First-principles data

[r2SCAN+rVV10] K2PaF7 (space group C2/c): density = 4.95 g/cm³, cohesive energy = 5.29 eV/atom